First-principles data

HSE06 run on orthorhombic Ag2SO4 finished: calculated smallest direct band-gap energy Eg,dir = 3.30 eV
HSE06+D3 run on BaFeSi4O10 in P4/ncc (remark: D3 may have made this false) finished: calculated smallest direct band-gap energy Eg,dir = 4.40 eV
PBE0 run on orthorhombic Cs2SO4 finished: calculated smallest direct band-gap energy Eg,dir = 7.61 eV
PBEsol-1/2 run on rock salt LaP, on the r2SCAN+rVV10 structure finished: calculated smallest direct band-gap energy Eg,dir = 1.20 eV